First-principles data

[GGA-PBEsol] Ti4C2GeCd [P-6m2] (remark: without LO-TO splitting): highest optical phonon frequency at Γ = 652 cm-1